Computed values

Cr₂Ti in No. 227 by anisotropic Eliashberg theory in r2SCAN => superconducting transition temperature from anisotropic Eliashberg theory in r2SCAN, including any correction for spin-orbit coupling 0.0 K
LaPd₅ in No. 65 by DFT (r2SCAN) => magnetic moment 0.0 μ_B/atom
IrO₆Sc₂ in No. 136 by DFT (r2SCAN) => shear modulus of elasticity 77 GPa, modulus of elasticity in tension 205 GPa
Au₆NdSi₂ in No. 123 by DFT (r2SCAN) => crystal density 13.87 g cm⁻³, decomposition energy ΔE_d (compound minus competing phases) 11 meV/atom, D(E_F) 0.33 per eV per atom
InLiMg₂Te₄ in No. 121 by phonons at Γ and the response to a field (r2SCAN+rVV10) => static dielectric constant ε_s (AMSET input) 8.0, effective polar-optical-phonon (POP) energy 28 meV
GeNbTe6 in C2/m by r2SCAN+rVV10 => second-highest principal plasma energy divided by the highest 0.94, α_sol (flat surface) 51 %, daylight transmittance at a film thickness of 200 nm 0.00 %, quasi-static Q_LSPR (−ε_1/ε_2) at 555 nm 0.00, spectral reflectance at 555 nm 46 %, polarization contrast in reflectance at 555 nm 16 points
OSc₃Zr in No. 8 by r2SCAN, for the best-conducting or the mean polarisation (remark: above a zero of ε1 at 1.82 eV that is too damped to count) => lowest plasmon energy ħω_p (highest-conductivity or averaged polarization) 13.49 eV
Li₄Nb₃O₁₂Ta in No. 146 by r2SCAN with the gap of HSE06, with independent particles => largest principal value of the long-wavelength refractive index n_∞ 2.17, Wemple–DiDomenico oscillator energy 8.1 eV
corundum-type Mg₄O₉Ta₂ by hybrid DFT (HSE06) => calculated VBM–CBM gap 6.0 eV
NbTc₂Ti in No. 225 by phonons alone in r2SCAN, at 300 K => electron MFP at 300 K (r²SCAN, incl. SOC correction if any) 8.9 nm, intrinsic (phonon-limited) resistivity ρ at 300 K 10.10 micro-ohm cm
B₂CaHfO₆ in No. 148 by DFT (r2SCAN) => r2SCAN Boltzmann-transport lattice thermal conductivity κ_l along the best-conducting direction at 300 K 7.74 W/(m·K)
Cu₂Ge₃Y₂ in No. 63 by DFT (r2SCAN) => formation energy -0.7 eV/atom
CsLaTe₃Zn in No. 63 by strained cells' stresses (r2SCAN+rVV10) => longitudinal elastic modulus (AMSET input) 35 GPa
antiperovskite CEr₃Tl by DFT (r2SCAN) => formation energy -0.7 eV/atom
BaMnO₇P₂ in No. 14 by r2SCAN+U => magnetic moment 0.0 μ_B/atom
Cd₃Li₈ in No. 166 by linear response in r2SCAN => electron-phonon coupling constant 0.63